First-principles data

Q: What does revPBE give for PtNi3Al4 [P4/mmm]?
A: The DOS at the Fermi level is 0.419 states/eV per atom.

Task: estimate the GGA-PBEsol result for rock-salt TaC [Fm-3m].
Answer: DOS at the Fermi level 0.319 states/eV per atom and average Fermi velocity 9.663 10⁵ m/s

Q: What does GFN1-xTB (tight binding) give for NbMoSe3S [P3m1] (biaxially strained by +3% in the (0001) plane)?
A: The DOS at the Fermi level is 1.246 states/eV per atom, the strain energy is 14.30 meV atom⁻¹ and the average in-plane stress (σ_xx + σ_yy)/2 (tensile > 0) is 3.896 GPa.

Q: What does LDA give for L11 NiCu [R-3m] (external pressure of 2 GPa)?
A: The DOS at the Fermi level is 0.762 states/eV per atom and the average Fermi velocity is 3.950 10⁵ m/s.

Q: What does r²SCAN give for SiTi [Fm-3m] (biaxially strained by -1.5% in the (001) plane)?
A: The DOS at the Fermi level is 0.209 states/eV per atom, the average Fermi velocity is 3.454 10⁵ m/s, the strain energy is 6.766 meV atom⁻¹ and the average in-plane stress (σ_xx + σ_yy)/2 (tensile > 0) is -4.564 GPa.

Task: estimate the GGA-PBEsol result for Ba2CuTe3 [P-6].
Answer: DOS at the Fermi level 1.345 states/eV per atom

Q: What does r2SCAN+D3(BJ) give for TlGaNP [R3m] (external pressure of 3 GPa)?
A: The DOS at the Fermi level is 0.342 states/eV per atom.

Q: What does GGA-PBE give for LiVSe2 [R-3m]?
A: The DOS at the Fermi level is 1.471 states/eV per atom, the average Fermi velocity is 0.839 10⁵ m/s, the spin polarization P close to the Fermi level is 100 % and the maximum atom-resolved spin moment is 1.815 Bohr magnetons.

Task: estimate the GGA-PBEsol result for rock-salt CdTe (+1% equibiaxial strain in (001), other strain components zero) (remark: doubtful).
Answer: DOS at the Fermi level 0.503 states/eV per atom

Task: estimate the GGA-PBEsol result for AlRe3 [Fm-3m] (remark: doubtful).
Answer: DOS at the Fermi level 0.968 states/eV per atom and average Fermi velocity 3.294 10⁵ m/s

Measurements on Bi (R-3m) find a shear modulus of 12 GPa (cast). Measurements on Bi (rhombohedral, R-3m) find a Young's modulus of 31.9 GPa.
Q: What does GGA-PBEsol give for simple cubic Bi?
A: The DOS at the Fermi level is 0.556 states/eV per atom, the modulus of rigidity (Hill average) is 17.66 GPa, the VRH-averaged elastic modulus E is 47.74 GPa, the elastic stiffness constant C11 is 137.6 GPa, the elastic stiffness constant C12 is 11.59 GPa and the elastic stiffness constant C44 is 4.62 GPa.

Task: estimate the PBE+SOC result for PtRu2GaAl2 [Cmmm] (at 10 GPa).
Answer: DOS at the Fermi level 0.209 states/eV per atom

Q: What does RPBE give for IrPd3 [P-6m2]?
A: The DOS at the Fermi level is 1.767 states/eV per atom.

Task: estimate the r2SCAN+rVV10 result for PtNiSi2 [Pmc21] (-1% uniaxial strain along [010]).
Answer: DOS at the Fermi level 0.217 states/eV per atom

Q: What does GGA-PBE give for Heusler MgPd2In?
A: The DOS at the Fermi level is 0.387 states/eV per atom and the average Fermi velocity is 9.478 10⁵ m/s.

Task: estimate the GGA-PBE result for Bi2TiAlO6 [P4/mmm] (at 6 GPa).
Answer: DOS at the Fermi level 0.301 states/eV per atom

Q: What does r²SCAN give for ZrPbS [P4/nmm] (external pressure of 1 GPa) (remark: doubtful)?
A: The DOS at the Fermi level is 0.304 states/eV per atom.

Q: What does PW91 give for HfN [P6_3/mmc] (biaxially strained by -1% in the (0001) plane)?
A: The DOS at the Fermi level is 0.281 states/eV per atom.

Task: estimate the GGA-PBE result for PtBi4 [P4/nbm] (applied [110]–[001] shear of +1.8%) (remark: doubtful).
Answer: DOS at the Fermi level 0.463 states/eV per atom

Task: estimate the GGA-PBE result for YHfC2 [R-3m].
Answer: DOS at the Fermi level 0.483 states/eV per atom and average Fermi velocity 5.971 10⁵ m/s

Q: What does PBE+D3+SOC give for Ga2SbBi [P4mm] (external pressure of 6 GPa)?
A: The DOS at the Fermi level is 0.375 states/eV per atom.

Task: estimate the rev-vdW-DF2 result for Pb2BiVO6 [P4/mmm] (remark: not the ground state).
Answer: DOS at the Fermi level 0.141 states/eV per atom, spin polarization P close to the Fermi level 61.64 % and maximum atom-resolved spin moment 0.934 Bohr magnetons

Task: estimate the r²SCAN result for Gd3CeO4 [Amm2].
Answer: DOS at the Fermi level 0.413 states/eV per atom, spin polarization P close to the Fermi level 61.67 % and maximum atom-resolved spin moment 7.028 Bohr magnetons

Q: What does revTPSS give for CdGeS2 [I4/mcm] (biaxially strained by +1.2% in the (001) plane)?
A: The DOS at the Fermi level is 0.356 states/eV per atom.